Calculated properties

When fcc aluminum (+2% uniaxial strain along [111], other dimensions held) is calculated with PBEsol, the ⟨d_NN⟩ is 2.839 Å, the shortest bond length from Al to its first coordination sphere is 2.839 Å and the longest center-to-vertex distance in the Al coordination polyhedron is 2.877 Å.
When tetragonal TiHf₃O₈ in I4̄2m, tetragonal is calculated with PBEsol, the min. optical phonon freq. at Γ (imag. as negative) is 68.92 cm⁻¹ and the ε_∞ (isotropic average) is 5.469.
In the lab, HfO2 (PbCl2 type, Pnma) shows a bulk modulus of 340 GPa. We ran PBEsol on rutile hafnium oxide and found that its bulk modulus B is 229 GPa.
When IrSi in F-43m (at 12 GPa) is calculated with RPBE, the electronic density of states near the Fermi level (within about 0.2 eV) is 0.357 states/eV per atom and the avg. Fermi velocity v_F is 8.711 10⁵ m/s.